Calculated properties

Formula	Case	Method	Remark	Result
SiHI* -> SiI* + H* on PtSi(011) with Si termination, in the b < a < c setting	-	r2SCAN+rVV10//rev-vdW-DF2	the same calculation in rev-vdW-DF2 missed its lab check	E_a from the adsorbed reactant 0.39 eV
reaction Ir(Me-amd)(CO)2* → Ir(CO)2* + Me-amd* on Ir(111)	Me-amd: N,N'-dimethylacetamidinate	rev-vdW-DF2	this method missed its lab check; DFT didn't follow the whole path	E_a from the adsorbed reactant 0.31 eV; E_a,app (from the gas-phase reactant) -3.08 eV
Ta(NH)Br3* isomerization to Ta(HBr)NBr2* on ε-TaN(10-11) (N termination)	-	rev-vdW-DF2	this method missed its lab check; only an estimate, as no saddle converged	E_a from the adsorbed reactant 2.24 eV
the reaction BH3* → BH2* + H* on W(110)	-	RPBE//rev-vdW-DF2	-	E_a from the adsorbed reactant 0.33 eV; E_a,app (from the gas-phase reactant) -2.31 eV
H transfer from adsorbed cyclo[C(CHCH2)CHCHCHCH] to the Si-terminated IrSi(011) surface (indexed with b < a < c) to form adsorbed cyclo[C(CHCH2)CCHCHCH]	-	RPBE//rev-vdW-DF2	-	E_a from the adsorbed reactant 1.03 eV
splitting of chemisorbed SiI4 into adsorbed SiI3 and an iodine adatom on Si-terminated C54-type TiSi2(111)	-	rev-vdW-DF2	this method missed its lab check; the saddle is mainly another motion than the bond's breaking	E_a from the adsorbed reactant 0.08 eV; E_a,app (from the gas-phase reactant) -0.72 eV
the reaction Al(CH3CH(CH2)CH3)2(Cp)* → Al(CH3CH(CH2)CH3)(Cp)* + CH3CH(CH2)CH3* on Al/Sc-terminated Al3Sc(111)	-	RPBE//rev-vdW-DF2	the reactant is unbound in this method, so this means little	E_a from the adsorbed reactant 0.61 eV
reaction CH3N* → CH2N* + H* on Si-terminated ZrSi2(021) (axes c < a < b)	-	rev-vdW-DF2	this method missed its lab check	E_a from the adsorbed reactant 0.86 eV